r2SCAN+rVV10 gives PuMgI₆ [P-31m] a mean Bader basin volume (Mg) of 6.4 Å³, a mean Bader basin volume (Pu) of 21.0 Å³ and a mean Bader basin volume (I) of 49.6 Å³.
r2SCAN+rVV10 gives AuSrSb [P6₃/mmc] a mean Bader basin volume (Sr) of 19.6 Å³, a mean Bader basin volume (Au) of 29.9 Å³ and a mean Bader basin volume (Sb) of 33.6 Å³.
DFT-r2SCAN predicts that AlCu₄La [Cmmm] has a mean Bader basin volume (La) of 21.2 Å³, a mean Bader basin volume (Cu) of 16.2 Å³ and a mean Bader basin volume (Al) of 11.4 Å³.
r2SCAN+rVV10 gives Ca₂Fr₃I₂Cl₅ [I4/mmm] a mean Bader basin volume (Fr) of 42.8 Å³, a mean Bader basin volume (Ca) of 13.2 Å³, a mean Bader basin volume (I) of 57.5 Å³ and a mean Bader basin volume (Cl) of 33.5 Å³.
DFT-r2SCAN gives Ag₃CaF₆ [Cmmm] a mean Bader basin volume (Ag) of 20.4 Å³, a mean Bader basin volume (Ca) of 11.7 Å³ and a mean Bader basin volume (F) of 14.1 Å³.
r2SCAN+rVV10 predicts that C₁₄H₁₉NO₅ [P-1] has a mean Bader basin volume (C) of 8.4 Å³, a mean Bader basin volume (H) of 6.2 Å³, a mean Bader basin volume (O) of 15.8 Å³ and a mean Bader basin volume (N) of 11.5 Å³.
DFT-r2SCAN predicts that CaRuO3 [R-3c] has a mean Bader basin volume (Ca) of 11.5 Å³, a mean Bader basin volume (Ru) of 10.5 Å³ and a mean Bader basin volume (O) of 11.7 Å³.
r2SCAN+rVV10 predicts that PCl5 [C2/m] has a mean Bader basin volume (P) of 6.4 Å³ and a mean Bader basin volume (Cl) of 28.4 Å³.
DFT-r2SCAN predicts that PdScGe [P-6m2] has a mean Bader basin volume (Sc) of 11.0 Å³, a mean Bader basin volume (Pd) of 21.0 Å³ and a mean Bader basin volume (Ge) of 19.8 Å³.
r2SCAN+rVV10 gives C₁₀H₁₀Cl₂N₂O₄ [P2₁/c] a mean Bader basin volume (C) of 7.9 Å³, a mean Bader basin volume (H) of 4.0 Å³, a mean Bader basin volume (O) of 15.9 Å³, a mean Bader basin volume (N) of 12.6 Å³ and a mean Bader basin volume (Cl) of 26.1 Å³.
r2SCAN+U predicts that RhCuLiF₆ [C2/c] has a mean Bader basin volume (Li) of 2.8 Å³, a mean Bader basin volume (Cu) of 8.9 Å³, a mean Bader basin volume (Rh) of 11.8 Å³ and a mean Bader basin volume (F) of 12.2 Å³.
DFT-r2SCAN gives Ga₄Pd₆La [P-6m2] a mean Bader basin volume (La) of 21.2 Å³, a mean Bader basin volume (Pd) of 18.2 Å³ and a mean Bader basin volume (Ga) of 13.2 Å³.